DFT results

PBE+D3(BJ) predicts that a sheet of HfSTe has a lattice constant a of 3.758 Å, an average nearest-neighbour interatomic distance of 2.655 Å and a thickness between the outermost atoms of 3.225 Å.

rev-vdW-DF2 gives a 2D sheet of carbon (bilayer, parallel stacking, C over C) a lattice constant a of 2.468 Å, an average nearest-neighbour interatomic distance of 1.425 Å, a thickness between the outermost atoms of 3.574 Å and an interlayer separation d (center to center) of 3.574 Å.

PBE+D3(BJ) gives a 2D sheet of ordered In0.5Ga0.5S (two stacked monolayers, same orientation, sulfur above deeper-lying sulfur) a lattice constant a of 3.732 Å, an average nearest-neighbour interatomic distance of 2.446 Å, a thickness between the outermost atoms of 12.80 Å and an interlayer separation d (center to center) of 7.868 Å.

rVV10 gives W2Ta2S3Te3Se2 (P3m1) a lattice constant a of 3.454 Å, a lattice parameter c of 26.55 Å, a mass per unit volume of 8.272 g cm⁻³, an average nearest-neighbour interatomic distance of 2.602 Å and an average distance from W to its 6 nearest neighbors of 2.586 Å.

PBE+D3(BJ) predicts that a 2D sheet of LaLuGeI2 (bilayer, 180° twist, I on top of Lu) has a lattice constant a of 4.274 Å, an average nearest-neighbour interatomic distance of 3.025 Å, a thickness between the outermost atoms of 17.79 Å and an interlayer separation d (center to center) of 10.56 Å.

rev-vdW-DF2 predicts that a 2D sheet of lead selenide (parallel-stacked bilayer, Pb on top of Se) has a lattice constant a of 4.032 Å, an average nearest-neighbour interatomic distance of 2.814 Å, a thickness between the outermost atoms of 6.902 Å and an interlayer separation d (center to center) of 5.322 Å.

PBE+D3(BJ) predicts that a 2D sheet of HfSeTe has a lattice constant a of 3.818 Å, an average nearest-neighbour interatomic distance of 2.738 Å and a thickness between the outermost atoms of 3.362 Å.

GGA-PBE predicts that ordered NbAs0.5P0.5 (Imm2) has a lattice constant a of 3.382 Å, a b of 3.430 Å, a lattice parameter c of 11.59 Å, a mass per unit volume of 7.203 g cm⁻³, an average nearest-neighbour interatomic distance of 2.564 Å and an average distance from Nb to its 6 nearest neighbors of 2.589 Å.

PBE+D3(BJ) predicts that a 2D sheet of SnSeTe (bilayer, 180° twist, Te on top of Se) has a lattice constant a of 3.924 Å, an average nearest-neighbour interatomic distance of 2.819 Å, a thickness between the outermost atoms of 10.61 Å and an interlayer separation d (center to center) of 7.168 Å.

PBE+D3(BJ) gives a 2D sheet of ScSbSe2Te (parallel-stacked bilayer, Te on top of Se) a lattice constant a of 3.979 Å, an average nearest-neighbour interatomic distance of 2.799 Å, a thickness between the outermost atoms of 17.17 Å and an interlayer separation d (center to center) of 10.39 Å.

As measured, Ni3Ga (Pm-3m) has a = 3.582 Å (ordered Cu3Au type). GGA-PBE predicts that Ni3Ga (Pm-3m) has a lattice constant a of 3.586 Å, a mass per unit volume of 8.850 g cm⁻³, an average nearest-neighbour interatomic distance of 2.536 Å and an average distance from Ga to its 12 nearest neighbors of 2.536 Å.

As measured, SiC (6H, P63mc) has a density of 3.21 g/cm³ (calculated from cell, X-ray). rev-vdW-DF2 gives silicon carbide (P-6m2) a lattice constant a of 3.099 Å, a lattice parameter c of 6.634 Å, a mass per unit volume of 2.413 g cm⁻³, an average nearest-neighbour interatomic distance of 1.789 Å and an average distance from Si to its 3 nearest neighbors of 1.789 Å.

GGA-PBE gives TiGeSi (F222) a lattice constant a of 4.935 Å, a b of 8.471 Å, a lattice parameter c of 8.700 Å, a mass per unit volume of 5.428 g cm⁻³, an average nearest-neighbour interatomic distance of 2.596 Å and an average distance from Ti to its 10 nearest neighbors of 2.742 Å.

rev-vdW-DF2 gives a sheet of WTe2 a lattice constant a of 3.536 Å, an average nearest-neighbour interatomic distance of 2.732 Å and a thickness between the outermost atoms of 3.631 Å.

PBE+D3(BJ) gives a sheet of InGaO2 (two layers, turned 180°, O over In) (remark: doubtful) a lattice constant a of 3.306 Å, a thickness between the outermost atoms of 10.20 Å and an interlayer separation d (center to center) of 6.056 Å.

PBE+D3(BJ) gives a 2D sheet of indium monosulfide (bilayer, parallel stacking, S over S) a lattice constant a of 3.857 Å, an average nearest-neighbour interatomic distance of 2.529 Å, a thickness between the outermost atoms of 13.99 Å and an interlayer separation d (center to center) of 8.801 Å.

PBE+D3(BJ) gives a 2D sheet of PtSSe a lattice constant a of 3.619 Å, an average nearest-neighbour interatomic distance of 2.444 Å and a thickness between the outermost atoms of 2.580 Å.